First-principles data

Crystal	Symmetry	System	Functional	Remark	²⁹Si Fermi contact term [MHz]	²⁹Si anisotropic HFCC A_aniso (A∥ = A_iso + 2A_aniso) [MHz]
4H-SiC	P63mc	defect pair of antisite silicon on the carbon sublattice and vanadium incorporated on the silicon sublattice, 4H polytype, charge 0, spin 1/2, on the quasi-cubic site of C and the quasi-cubic site of Si, about C1 symmetry, nucleus: Si with 4 C at 1.86 to 1.94 Å, 2.67 Å from the atom with the most spin	PBEsol on HSE06 geometries	the isotropic part lacks core polarization	-25.1	-0.72
diamond cubic Si	Fd-3m	In on Si's site next to Te on Si's site, charge 0, spin 1/2, about C3v symmetry, nucleus: Si with 4 Si at 2.35 to 2.36 Å, 5.77 Å from the atom with the most spin, mean of 6 alike	hybrid DFT (HSE06)	the cell is far too small for this state; the isotropic part lacks core polarization	-21.9	-0.35